pentahydroborite (CaB2O(OH)6·2H2O) by r2SCAN+rVV10 => convex hull distance ΔE_hull 0.0 meV per atom, crystal binding energy relative to isolated atoms 4.59 eV per atom, theoretical density 2.11 g/cm3 [measured: density = 2 g/cm³ (pentahydroborite)]
In6W0.75Te0.25O12 (space group #148), random substitutional alloy by r2SCAN => mixing energy -0.1 meV per atom, solid-solution interaction parameter W -0.009 eV per shared site, theoretical density 7.46 g/cm3, deviation from Vegard's law, (V − V_Vegard)/V_Vegard 0.0 %
V2O3(SeO4)2 (space group #15), H interstitial defect by r2SCAN with HSE06 band edges => N_unpaired (q = +1) 0.00, N_unpaired (q = 0) 1
rhombohedral lanthanum oxide fluoride (space group #166), H interstitial defect by HSE06 => (−1/+1) level relative to the valence band maximum 3.43 eV, (−1/+1) level's depth below the conduction band minimum 2.42 eV
HfO2 (space group Pca21), Si on Hf's site next to a vacancy of O by HSE06 => (+1/+2) level relative to the valence band maximum 4.08 eV, (+1/+2) level's depth below the conduction band minimum 2.01 eV, (0/+1) level relative to the valence band maximum 4.28 eV, (0/+1) level's depth below the conduction band minimum 1.80 eV, (−1/0) level relative to the valence band maximum 4.73 eV, (−1/0) level's depth below the conduction band minimum 1.36 eV
K4ZnAs2 (space group #166), vacancy on the Zn sublattice by r2SCAN+rVV10 with HSE06 band edges => ZPL energy for hole capture by the 0 charge state 0.79 eV, d_FC (hole capture, initial charge state 0) 0.51 eV, ⟨ħω⟩ (h⁺ capture, initial q = 0) 16 meV, lower bound on the Huang–Rhys factor S for hole capture in charge state 0 31.9, classical hole capture barrier from the configuration coordinate diagram (initial charge 0) 0.04 eV
ruthenium monoarsenide (space group #62), (001) face, As termination above Ru by r2SCAN => m_loc of the uppermost Ru sites 0.01 Bohr magnetons
1T-zirconium disulphide (space group #164), Nb substitutional on Zr by HSE06 => (0/+1) level relative to the valence band maximum 0.91 eV, (0/+1) level's depth below the conduction band minimum 0.76 eV, (−1/0) level relative to the valence band maximum 1.48 eV, (−1/0) level's depth below the conduction band minimum 0.19 eV
CuCdAlTe3 (space group #8), vacancy on the Cd sublattice by r2SCAN+rVV10 with HSE06 band edges => N_unpaired (q = 0) 0.00, N_unpaired (q = -1) 1, N_unpaired (q = -2) 0.00
stannite Cu2HgGeTe4 (space group I-42m) by r2SCAN+rVV10 => theoretical band gap E_g 0.00 eV
Sc6In2O (space group Fm-3m), (111) surface, ending in O over Sc3In by r2SCAN => WF 3.82 eV
NaErS2 (space group R-3m), Mg on Er's site by r2SCAN with HSE06 band edges => zero-phonon line for electron capture in charge state 0 2.75 eV, reorganization energy for electron capture by the q = 0 defect 0.71 eV, avg. phonon energy (e⁻ capture at q = 0) 26 meV, Huang–Rhys factor (lower bound) for electron capture in the 0 charge state 27.6, classical nonradiative multiphonon (NMP) barrier for electron capture in charge state 0 1.46 eV, PL peak position for radiative electron capture by the 0 charge state 2.04 eV
maricite-type AgMgVO4, vacancy on the Mg sublattice, chemical potentials set by the host's decomposition products by r2SCAN with HSE06 band edges (remark: further charges may be stable) => formation energy (E_F = E_g/2) 0.46 eV
MgSnF4 (space group #2), (1-10) face, half a layer of Sn2F2 termination above F by r2SCAN => mean of the two principal surface stresses (tension positive) 0.4 N/m
In2Ti2O7 (space group #12), (010) face, In termination above 2 O by r2SCAN => specific surface energy 1.17 J/m^2
LiCaYBr6 (space group #163), Br interstitial by r2SCAN+rVV10 with HSE06 band edges => PL FWHM (300 K, electron capture, initial charge 0) 0.65 eV
Si, B migration by the vacancy mechanism, diamond-cubic, on Si's site, paired with a vacancy of Si, charge 0, unpaired electrons: 1 by RPA+ on r2SCAN's orbitals (remark: r2SCAN's gap at that k-point is only 0.49 eV in one structure, and the RPA is unsure at small gaps; The program warned of lost_moment; this method missed its lab check) => three-dimensional diffusion barrier 2.34 eV
PbGe(PO4)2 (space group #15), (20-1) face, half a layer of PbO2 termination above 2 O by r2SCAN => average surface energy 0.71 J/m^2, filled surface-state level above E_v 0.73 eV, unoccupied surface-state position below the conduction band edge 0.68 eV, mean direction-averaged surface stress (tensile positive) 1.6 N/m
zinc-blende gallium(III) antimonide (space group #216), pair made of a Si substitutional on Sb and a Si substitutional on Sb by r2SCAN => binding energy of the complex (Si_Sb⁻¹ + Si_Sb⁻¹ ⇌ (Si_Sb–Si_Sb)⁻², > 0 is attractive) -0.24 eV
Cu3VTe2Se2 (space group #35), (110) face, half a layer of Cu termination above Te, from the bulk band edges by HSE06 => conduction band minimum below the vacuum level 3.33 eV
InAl3Sb4 (space group #215), (110) face, InAlSb2 termination above Al2Sb2, from the bulk band edges by HSE06 => ionisation energy 5.11 eV
NaCl-type rubidium hydride, Rb interstitial by r2SCAN+rVV10 with HSE06 band edges => (0/+1) level relative to the valence band maximum 3.77 eV, (0/+1) level's depth below the conduction band minimum 0.13 eV
SrCo2Sn8 (space group #66), (001) face, half a layer of Sr2Sn2 termination above Sn by r2SCAN => mean of the two principal surface stresses (tension positive) 0.7 N/m
CdZnTe2 (space group #156), Te-on-Cd antisite defect by r2SCAN+rVV10 with HSE06 band edges (remark: further charges may be stable) => (+1/+2) level relative to the valence band maximum 0.10 eV, (+1/+2) level's depth below the conduction band minimum 1.59 eV, (0/+1) level relative to the valence band maximum 0.45 eV, (0/+1) level's depth below the conduction band minimum 1.24 eV, (−2/0) level relative to the valence band maximum 1.14 eV, (−2/0) level's depth below the conduction band minimum 0.55 eV